Simulation summary

Q: What does PET-MAD-S 1.6 (machine-learned potential) give for SnAgSc (F-43m, cubic)?
A: The heat of formation is -0.47 eV per atom.